Cr2TiNb16VO14 in P4/mmm / DFT (PBEsol) / total magnetic moment per atom 0.0 Bohr magnetons per atom
Bi4O5S in Ccc2 / r2SCAN meta-GGA / mass density 8.76 g cm⁻³ / energy above the lowest-energy combination of other phases 16 meV atom⁻¹ / cohesive energy of the solid 3.78 eV atom⁻¹
Ru3S5F2 in Cmcm / r2SCAN+rVV10 / average volume per atom 16 Å³/atom
SrZrO3 in R-3 / r2SCAN meta-GGA / mass density 5.03 g cm⁻³ / energy above the lowest-energy combination of other phases 69 meV atom⁻¹ / cohesive energy of the solid 6.72 eV atom⁻¹; vs experiment: SrZrO3 (Pnma): density = 5.52 g/cm³ (theoretical (X-ray) density, alternative report)
Y4ZrSi in P-1 / r2SCAN meta-GGA / average volume per atom 28 Å³/atom
TbInZrS5 in P-1 / r2SCAN+rVV10 (remark: 4f moments left out) / total magnetic moment per atom 0.0 Bohr magnetons per atom
Sr8Ni4O15 in P-4m2 / r2SCAN meta-GGA / mass density 5.48 g cm⁻³ / energy above the lowest-energy combination of other phases 33 meV atom⁻¹ / cohesive energy of the solid 5.06 eV atom⁻¹ / electronic density of states at the Fermi level N(EF) 0.05 per eV per atom
Ba3SiSe5 in I4/mcm, (101) facet / r2SCAN meta-GGA / specific surface energy 0.5 J/m2
antiperovskite Fe3NiN / r2SCAN meta-GGA / average volume per atom 11 Å³/atom
SrSiN2 in I-42d / the RPA on formation and cohesion (on r2SCAN's orbitals) / formation energy from exact exchange plus RPA correlation (EXX+RPA) -1.26 eV atom⁻¹ / E_coh (RPA) 5.14 eV atom⁻¹
Zn5CN2 in C222 / r2SCAN+rVV10 / formation energy 0.0 eV atom⁻¹
YScO3 in R-3 / r2SCAN meta-GGA / formation energy -3.8 eV atom⁻¹